First-principles data

| Compound | System | Method | Remark | ¹⁷O NMR quadrupolar coupling parameter C_Q [MHz] |
|---|---|---|---|---|
| am-InGaZnO4 | O atom (bonded to 2 In and 2 Ga; to 2 In and 1 Ga without the defect; 3.55 Å from the defect) at interstitial H (charge +1; as a hydroxyl; nearest metals Ga at 2.5 Å, In at 2.7 Å, In at 2.8 Å, Ga at 3.1 Å and In at 3.1 Å) | LAK on r2SCAN geometries | such values missed their lab check; a learned potential made the glass | 3.59 |